Simulation summary

L12-ordered Pt$_3$Co, Ni dopant on a Pt site, on 1 of 24 sublattice sites / HSE (remark: doubtful) / total spin magnetic moment of the cell: 25.52 μ_B
rhombohedral TlSrSCl (space group R3m, rhombohedral), neutral vacant Cl site, 28-atom simulation cell / r²SCAN / total spin magnetic moment of the cell: 1 μ_B / max. atomic spin moment m$_s$: 0.032 μ_B
trigonal Zn$_5$HgMg$_2$S$_8$ (space group P3m1, trigonal), P dopant on a S site (site 3 of 8), on 1 of 24 sublattice sites / r²SCAN+D3(BJ) (remark: doubtful) / total spin magnetic moment of the cell: 0.214 μ_B / max. atomic spin moment m$_s$: 0.060 μ_B
rhombohedral ReZnF$_6$ (space group R$\bar{3}$, rhombohedral), Ag dopant on a Zn site, on 1 of 4 sublattice sites / GGA-PBEsol / total spin magnetic moment of the cell: 11 μ_B / max. atomic spin moment m$_s$: 1.704 μ_B
hexagonal Y$_5$Ge$_3$ (space group P6$_3$/mcm, hexagonal), Cr dopant on a Ge site, on 1 of 12 sublattice sites / HSE12s (remark: doubtful) / total spin magnetic moment of the cell: 4.718 μ_B
AgZn2GaSe4 (space group Pm), Co substituting for Ga, 1 in 4 / r²SCAN (remark: doubtful: the moment doesn't fit the electron count, so bands are partly filled on this k-mesh) / total spin magnetic moment of the cell: 2.222 μ_B / max. atomic spin moment m$_s$: 2.362 μ_B
tetragonal PtSnO$_4$ (space group I4$_1$md, tetragonal), Fe dopant on a Pt site, 12.5% Fe doping / GGA-PBEsol (remark: doubtful: the cell isn't fully relaxed) / total spin magnetic moment of the cell: 3.825 μ_B / max. atomic spin moment m$_s$: 3.002 μ_B
hexagonal Al$_3$InTe$_4$ (space group P6$_3$mc, hexagonal), Bi dopant on a Te site (site 1 of 4), on 1 of 24 sublattice sites / DFT-LDA (remark: doubtful: the moment doesn't fit the electron count, so bands are partly filled on this k-mesh) / total spin magnetic moment of the cell: 0.556 μ_B / max. atomic spin moment m$_s$: 0.149 μ_B